Calculations on intact adsorbed Hf(NEt2)4 on trimethylsilylated α-cristobalite SiO2(101) (2.4 OSiMe3/nm², 2.4 OH/nm²) (coverage 0.61 per nm²) with r²SCAN on r²SCAN+rVV10 geometries (remark: one of several forms of this termination) yield a change in vacuum level on adsorption (after minus before) of 0.11 eV.
With r²SCAN on r²SCAN+rVV10 geometries, we obtain for reacted CO (inserted into a surface Si-N bond) on amorphous Si3N4 surface bearing 4.3 F nm⁻² and 4.3 NH nm⁻² (coverage 0.86 per nm²) (remark: one small patch, and a learned potential made the glass; the surface is metastable, as it has a lower form; other products may be lower) a change in vacuum level on adsorption (after minus before) of 0.54 eV.
Calculations on intact adsorbed pyrrole on amorphous HfO2 bearing 6.7 OH groups per square nanometer (coverage 0.84 per nm²) with r²SCAN on r²SCAN+rVV10 geometries (remark: one small patch, and a learned potential made the glass) yield a change in vacuum level on adsorption (after minus before) of -0.16 eV.